Compound, Space group, System, Theory, Remark, Result
TaRu2Ge, -, "slab model of the (100) surface, about 8 Å thick (on the ordered crystal's own axes), with Fe for the outermost Ru", HSE12, -, electronic density of states near the Fermi level (within about 0.2 eV) 0.349 states/eV per atom; near-EF spin polarization -4.14 %; largest on-site spin moment 2.953 μB
monoclinic WPt2Ni2, C2/m, "neutral Ni-site vacancy (V_Ni), 30-atom cell", LDA, -, electronic density of states near the Fermi level (within about 0.4 eV) 0.852 states/eV per atom
tetragonal La5PSe4, I4/mmm, "(110) surface plane, 9.0 Å film", HSE06, -, theoretical band-gap energy 0.00 eV
tetragonal ZrTiSn, P4/nmm, "(001) surface plane, 7.7 Å film", r2SCAN, -, mean NN distance 2.848 Å; film thickness measured between the outermost atomic centers 4.583 Å; shortest interatomic distance 2.848 Å
MnAu3, -, "slab model of the (0001) surface, about 9 Å thick", r2SCAN, not the ground state, WF 4.87 eV
tetragonal Sc5CoAg4, P4/mmm, "(110) surface plane, 6.9 Å film", r2SCAN+rVV10, -, electronic density of states near the Fermi level (within about 0.2 eV) 0.871 states/eV per atom; largest on-site spin moment 1.355 μB
Ta3Mn, Pm-3n, "neutral Mn vacancy, 32-atom cell, Mn-rich", r2SCAN, -, energy of formation 2.97 eV
La2NiZn3, Pmm2, -, PBEsol, -, electronic density of states near the Fermi level (within about 0.4 eV) 0.812 states/eV per atom